Calculated properties

With r2SCAN, we obtain for AuAg2Sn [P4/mmm] a density of states within about 0.4 eV of the Fermi level of 0.292 states/eV per atom.

Calculations on a zinc-for-gallium substitution in RuIr6Ga [P4/mmm] (1 out of 4) with HSE06 yield a density of states within about 0.4 eV of the Fermi level of 0.473 states/eV per atom.

Calculations on L12 TaCo3 [Pm-3m] with vdW-DF-cx yield a density of states within about 0.4 eV of the Fermi level of 1.104 states/eV per atom.

With HSE06, we obtain for a tin-for-indium substitution in Ba3InO [R-3m] (1 out of 7) a density of states within about 0.4 eV of the Fermi level of 0.627 states/eV per atom.

Calculations on Nb5W3 [P4/mmm] with HSE06 yield a density of states within about 0.4 eV of the Fermi level of 0.787 states/eV per atom.

With r2SCAN, we obtain for a neutral germanium antisite on the zinc site (4-fold site) in Sr2Zn3Ga4Ge [P-4m2] (periodic cell with 30 atoms) a density of states within about 0.4 eV of the Fermi level of 0.279 states/eV per atom.

Calculations on a molybdenum-for-niobium substitution (6-fold site) in Nb3B2 [P4/mbm] (1 out of 18) with PBEsol yield a density of states within about 0.4 eV of the Fermi level of 0.301 states/eV per atom.

Calculations on a neutral Co vacancy in NiCo2Te4 [I41/amd] (28-atom cell) with HSE06 yield a density of states within about 0.4 eV of the Fermi level of 0.329 states/eV per atom.

Calculations on Ti2MoAl8Ni [P3m1] with optB88-vdW yield a density of states within about 0.4 eV of the Fermi level of 0.601 states/eV per atom.

Calculations on a neutral Ge vacancy in LaIr2GeSi [I4mm] (25-atom cell) with r2SCAN yield a density of states within about 0.4 eV of the Fermi level of 0.411 states/eV per atom.

With PBEsol, we obtain for SrCa2YPd [P2/m] a density of states within about 0.4 eV of the Fermi level of 0.875 states/eV per atom.

With LDA, we obtain for a neutral H interstitial in Ba2PtNi [R3m] (28-atom cell) a density of states within about 0.4 eV of the Fermi level of 0.819 states/eV per atom, a net spin moment of the cell of 0.001 μB and a largest spin moment on one atom of 0.001 μB.

Calculations on an indium-for-tin substitution in Sc3Pd2NiSn3 [P31m] (1 out of 9) with r2SCAN yield a density of states within about 0.4 eV of the Fermi level of 0.338 states/eV per atom.

With LDA, we obtain for Sr3Ag2 [R-3] a density of states within about 0.4 eV of the Fermi level of 0.739 states/eV per atom.

Calculations on a neutral In vacancy in AuInSb [P3m1] (27-atom cell) with PBEsol yield a density of states within about 0.4 eV of the Fermi level of 0.492 states/eV per atom.

With PBEsol, we obtain for a neutral cobalt vacancy in Sc2Co6B [Fm-3m] (periodic cell with 36 atoms) a density of states within about 0.4 eV of the Fermi level of 1.271 states/eV per atom and a largest spin moment on one atom of 0.696 μB.

With r2SCAN, we obtain for an antimony-for-phosphorus substitution in Sc6P2S3O [P-1] (1 out of 6) (remark: doubtful: the average over energy may be far from the value at the Fermi level itself, and can even change the other way) a density of states within about 0.4 eV of the Fermi level of 0.397 states/eV per atom.

Calculations on HfZr7Au8In4 [Amm2] with r²SCAN+rVV10 yield a density of states within about 0.4 eV of the Fermi level of 0.543 states/eV per atom and an energy of mixing from Hf2Au2In and Zr2Au2In in the P42/mnm structure of 0.192 meV/atom.

Calculations on a lead-for-tin substitution in In4Sn [C2/m] (1 out of 6) with vdW-DF3-opt1 yield a density of states within about 0.4 eV of the Fermi level of 0.480 states/eV per atom.

Calculations on TaV2Ru [F-43m] with rev-vdW-DF2 yield a density of states within about 0.4 eV of the Fermi level of 0.773 states/eV per atom.

Calculations on TaW2Mo2 [R-3m] with PBEsol yield a density of states within about 0.4 eV of the Fermi level of 0.473 states/eV per atom.

Calculations on a (0001)-oriented Pd2Se3 surface [R-3c] (8.2 Å slab) with OFR2 yield a density of states within about 0.4 eV of the Fermi level of 0.755 states/eV per atom.

With r²SCAN+SOC, we obtain for a neutral gold vacancy in Ca3LaAu4 [Im-3m] (periodic cell with 32 atoms) a density of states within about 0.4 eV of the Fermi level of 0.617 states/eV per atom.

Calculations on L12 TiPt3 with TPSS yield a density of states within about 0.4 eV of the Fermi level of 0.763 states/eV per atom.

Calculations on a platinum-for-iron substitution in Fe2Co2Al7 [C2/m] (1 out of 6) with r2SCAN yield a density of states within about 0.4 eV of the Fermi level of 0.384 states/eV per atom, a spin polarisation near the Fermi level of -23.08 %, a net spin moment of the cell of 11.39 μB and a largest spin moment on one atom of 1.925 μB.

With AM05, we obtain for a silver-for-copper substitution in copper germanide [P63/mmc] (1 out of 18) a density of states within about 0.4 eV of the Fermi level of 0.266 states/eV per atom.

With optB86b-vdW, we obtain for a zirconium-for-hafnium substitution in YHfB4 [P-3m1] (1 out of 9) a density of states within about 0.4 eV of the Fermi level of 0.230 states/eV per atom.

Calculations on an aluminum-for-germanium substitution in Co5Ge3 [P63/mcm] (1 out of 12) with HSE06 (remark: doubtful: the run may have ended in a false, metastable or unconverged electronic or spin state) yield a density of states within about 0.4 eV of the Fermi level of 0.118 states/eV per atom, a spin polarisation near the Fermi level of 51.63 %, a net spin moment of the cell of 27 μB and a largest spin moment on one atom of 1.924 μB.

Calculations on neutral hydrogen in an interstitial position in La3IrAu [Cmcm] (periodic cell with 30 atoms) with PBEsol yield a density of states within about 0.4 eV of the Fermi level of 0.904 states/eV per atom.

Calculations on Rb3PtO4 [I4/mmm] with HSE06 yield a density of states within about 0.4 eV of the Fermi level of 0.635 states/eV per atom.

With LDA, we obtain for NiAg2Al4 [I4mm] a density of states within about 0.4 eV of the Fermi level of 0.384 states/eV per atom.

Calculations on a phosphorus-for-silicon substitution (site 2 of 5) in Ge6Si5C [Pm] (1 out of 10) with HSE06 yield a density of states within about 0.4 eV of the Fermi level of 0.124 states/eV per atom.